First-principles data

GdFeO3-type YTiO3 by HSE06+D3 -> elastic stiffness coefficient c33 300 GPa, elastic stiffness coefficient c44 77.8 GPa, elastic stiffness coefficient c66 100 GPa